DFT results

Ba4Sn3O10 in Cmce by DD-r2SCANH with spin-orbit coupling => theoretical band gap 5.95 eV